Calculations on Sc on Hf's site next to Ta on Hf's site in monoclinic HfO2 (P21/c) (charge -1, spin 1/2, about C1 symmetry, nucleus: Ta with 7 O at 2.01 to 2.24 Å, part of the defect and with the most spin) with HSE06 yield a site spin magnetisation (Voronoi-cell integration) of 0.684 electrons, an integrated s spin density inside the atomic PAW sphere of 0.080 electrons, a site-projected net spin of p character (PAW sphere) of 0.001 electrons, a d-orbital spin population in the atom's PAW sphere of 0.679 electrons and a N_f↑ − N_f↓ in the atom's PAW sphere of 0.001 electrons.
With r²SCAN on HSE06 geometries, we obtain for the Ga–H complex (Ga_Si–Hᵢ) in 4H-carborundum (P6₃mc, #186) (4H polytype, charge -1, spin 1/2, on the quasi-cubic site of Si, about Cs symmetry, nucleus: Si with 4 C at 1.89 to 1.91 Å and 1 H at 2.00 Å, 2.0 Å from the atom with the most spin) (remark: this charge is never the stable one) a site spin magnetisation (Voronoi-cell integration) of 0.014 electrons.
With HSE06, we obtain for the Al–Se complex (AlSi–SeSi) in diamond cubic elemental silicon (charge 0, spin 1/2, about C3v symmetry, nucleus: Si with 3 Si at 2.34 Å and 1 Se at 2.50 Å, with the most spin, mean of 3 alike) (remark: probably depends on the cell's size) a site spin magnetisation (Voronoi-cell integration) of 0.120 electrons, an integrated s spin density inside the atomic PAW sphere of 0.004 electrons, a site-projected net spin of p character (PAW sphere) of 0.040 electrons and a d-orbital spin population in the atom's PAW sphere of 0.001 electrons.
Calculations on substitutional Ta on the Hf site (TaHf) in HfZrO₄ (hafnium zirconate) (Pc, #7) (polar orthorhombic phase, Hf and Zr in alternate (001) planes, charge -1, spin 1, about C1 symmetry, nucleus: Zr with 7 O at 2.05 to 2.33 Å, 3.36 Å from the atom with the most spin) with DD-PBE0 on HSE06 geometries yield a site spin magnetisation (Voronoi-cell integration) of 0.043 electrons.
With r²SCAN on HSE06 geometries, we obtain for F on O's site next to Zr on Si's site in α-quartz SiO2 (P3221) (charge 0, spin 1/2, about C1 symmetry, nucleus: Si with 3 O at 1.61 to 1.62 Å and 1 F at 1.69 Å, 3.01 Å from the atom with the most spin) (remark: this charge is never the stable one) a site spin magnetisation (Voronoi-cell integration) of 0.174 electrons.
With r²SCAN on HSE06 geometries, we obtain for substitutional Hf on the Ga site (HfGa) in 3C-gallium(III) phosphide (charge 0, spin 1/2, about D2 symmetry, nucleus: P with 3 Ga at 2.35 to 2.36 Å and 1 Hf at 2.49 Å, 2.49 Å from the atom with the most spin, mean of 4 alike) a site spin magnetisation (Voronoi-cell integration) of 0.032 electrons.
With HSE06, we obtain for Pd on Si's site in zinc-blende SiGe (F-43m) (an ordered alloy, charge +1, spin 1/2, about C3v symmetry, nucleus: Pd with 4 Ge at 2.43 to 2.45 Å, part of the defect, 2.43 Å from the atom with the most spin) (remark: sensitive to the k-mesh) a site spin magnetisation (Voronoi-cell integration) of 0.196 electrons, a site-projected net spin of p character (PAW sphere) of 0.032 electrons and a d-orbital spin population in the atom's PAW sphere of 0.064 electrons.
With r²SCAN on HSE06 geometries, we obtain for S on P's site next to a vacancy of P in zinc-blende InP (F-43m) (charge +1, spin 1/2, about C1 symmetry, nucleus: In with 3 P at 2.56 to 2.62 Å and 1 In at 3.23 Å, 4.08 Å from the atom with the most spin) (remark: this charge is never the stable one) a site spin magnetisation (Voronoi-cell integration) of 0.130 electrons.
With PBEsol on HSE06 geometries, we obtain for the N–N complex (NO–NO) in hexagonal lanthanum(III) oxide (charge +1, spin 1/2, on the O site with 6 La at a mean 2.73 Å and the O site with 4 La at a mean 2.39 Å, about Cs symmetry, nucleus: La with 2 N at 2.34 to 2.70 Å and 5 O at 2.35 to 3.01 Å, 2.7 Å from the atom with the most spin, mean of 2 alike) (remark: this charge is never the stable one) a site spin magnetisation (Voronoi-cell integration) of 0.013 electrons.
With r²SCAN on HSE06 geometries, we obtain for Cr on C's site in C (Fd-3m) (charge -1, spin 1/2, about D2d symmetry, nucleus: C with 4 C at 1.54 to 1.56 Å, 2.96 Å from the atom with the most spin, mean of 4 alike) a site spin magnetisation (Voronoi-cell integration) of 0.000 electrons.
Calculations on Sc on Al's site next to Si on Al's site in wurtzite AlN (P63mc) (charge 0, spin 1/2, about C1 symmetry, nucleus: Si with 4 N at 1.71 to 1.79 Å, part of the defect, 3.18 Å from the atom with the most spin) with r²SCAN on HSE06 geometries yield a site spin magnetisation (Voronoi-cell integration) of 0.015 electrons.
Calculations on substitutional Ca on the Ga site (CaGa) in wurtzite gallium(III) nitride (P6₃mc, #186) (charge +1, spin 1, about Cs symmetry, nucleus: Ga with 4 N at 1.94 to 1.95 Å, 4.68 Å from the atom with the most spin, mean of 2 alike) with DD-PBE0 on HSE06 geometries yield a site spin magnetisation (Voronoi-cell integration) of 0.003 electrons.
Calculations on the F–P complex (FO–PSi) in tetragonal ZrSiO₄ (zirconium orthosilicate) (I4₁/amd, #141) (charge -1, spin 1/2, about C1 symmetry, nucleus: Zr with 7 O at 2.14 to 2.33 Å and 1 F at 2.18 Å, with the most spin) with DD-PBE0 on HSE06 geometries (remark: this charge is never the stable one) yield a site spin magnetisation (Voronoi-cell integration) of 0.387 electrons.
With HSE06, we obtain for the F–Y complex (FO–YHf) in zircon-type hafnium orthosilicate (charge -1, spin 1/2, about Cs symmetry, nucleus: Hf with 7 O at 2.10 to 2.23 Å and 1 F at 2.34 Å, 3.3 Å from the atom with the most spin) (remark: this charge is never the stable one) a site spin magnetisation (Voronoi-cell integration) of 0.016 electrons, a site-projected net spin of p character (PAW sphere) of 0.001 electrons and a d-orbital spin population in the atom's PAW sphere of 0.016 electrons.
With r²SCAN on HSE06 geometries, we obtain for the F–Hf complex (FO–HfY) in cubic yttrium(III) oxide (Ia3̄, #206) (charge -1, spin 1/2, on the Y site with 6 O at a mean 2.28 Å, about C1 symmetry, nucleus: F with 3 Y at 2.26 to 2.38 Å, part of the defect, 2.32 Å from the atom with the most spin) a site spin magnetisation (Voronoi-cell integration) of 0.004 electrons.
Calculations on C on O's site next to C on O's site in monoclinic ZrO2 (P21/c) (charge -1, spin 1/2, on the O site with 4 Zr at a mean 2.21 Å and the O site with 3 Zr at a mean 2.09 Å, about C1 symmetry, nucleus: Zr with 5 O at 2.04 to 2.51 Å and 2 C at 2.14 to 2.18 Å, 2.18 Å from the atom with the most spin) with HSE06 (remark: this charge is never the stable one) yield a site spin magnetisation (Voronoi-cell integration) of 0.018 electrons, a d-orbital spin population in the atom's PAW sphere of 0.009 electrons and a N_f↑ − N_f↓ in the atom's PAW sphere of 0.001 electrons.